Simulation summary

Interstitial Fe in MgZnSe2 (space group P-4m2) (an ordered alloy) was studied in r²SCAN+rVV10, where its Bader charge of the Fe atom (defect charge +3) equals 1.02 e, its Bader charge of the Fe atom (defect charge +2) equals 0.83 e, its Bader charge of the Fe atom (defect charge +1) equals 0.58 e and its Bader charge of the Fe atom (defect charge 0) equals 0.32 e.

Within r²SCAN, an iron dopant on a niobium site (Fe_{Nb}) in ferroelectric LiNbO3 (space group #161) is found to have a Bader charge of the Fe atom (defect charge +4) of 1.95 e, a Bader charge of the Fe atom (defect charge +3) of 1.93 e, a Bader charge of the Fe atom (defect charge 0) of 1.98 e, a Bader charge of the Fe atom (defect charge -2) of 1.89 e and a Bader charge of the Fe atom (defect charge -3) of 1.62 e.

Iron at an interstitial site (Fe_{i}) in ferroelectric LiTaO3 (space group #161) was studied in r²SCAN (remark: the guest may have taken a host atom's site), where its Bader charge of the Fe atom (defect charge +5) equals 1.98 e, its Bader charge of the Fe atom (defect charge +3) equals 1.87 e, its Bader charge of the Fe atom (defect charge +2) equals 1.49 e and its Bader charge of the Fe atom (defect charge +1) equals 1.20 e.